Computed values

[r²SCAN+rVV10] a-SiO2 (4.1 OH/nm²), reaction O-H* + O-BF2* → (O)2BF* + HF (later ligand exchange; following O-H* + BF3 → O-BF2* + HF; the grafted B is bonded to one O and one OH of the surface), lateral cell size 1.45 nm² (remark: one patch of a glass that a learned potential made): E_HOMO (slab, vs. vacuum, before reaction) = -8.88 eV, vacuum-aligned lowest empty level of the slab before the surface reaction = -2.56 eV, transition-state shift in the cell's outward dipole with respect to the surface before the reaction step = 0.28 e Å